Calculated properties

[DFT-PBEsol] CaZn2In (Fm-3m, #225): electrical resistivity at 300 K = 9.2 uOhm cm
[MGGAC] zinc silicon diarsenide (R3m, #160): N(E) within ~0.2 eV of EF = 0.038 states/eV per atom
[DFT-r2SCAN] V3Cu (Cmmm, #65), at 10 GPa: volume per atom = 12.2 A^3/atom
[DFT-r2SCAN] HfMoC2 (P63/mmc, #194): N(E) within ~0.2 eV of EF = 0.030 states/eV per atom